Calculated properties

1. Ti2CuSn [Ama2]: r²SCAN magnetic moment per atom 0.00 Bohr magnetons per atom
2. Ca2TaCrC2N2 [P63/mmc]: r²SCAN magnetic moment per atom 0.00 Bohr magnetons per atom
3. bismuth(III) selenide (Bi2Se3) [Fd-3m]: r²SCAN+D4 magnetic moment per atom 0.00 Bohr magnetons per atom
4. NiFe3O5F [P21]: r²SCAN+U magnetic moment per atom 0.00 Bohr magnetons per atom
5. BiB2Se6 [P21/c]: r²SCAN+rVV10 magnetic moment per atom 0.00 Bohr magnetons per atom
6. Hf2GeN4 [Pnma]: HSE magnetic moment per atom 0.00 Bohr magnetons per atom
7. Sr2YAlO5 [C2/m]: r²SCAN magnetic moment per atom 0.00 Bohr magnetons per atom
8. Sc3Sn4B [P-1]: r²SCAN (remark: the magnetic order is undecided) magnetic moment per atom 0.02 Bohr magnetons per atom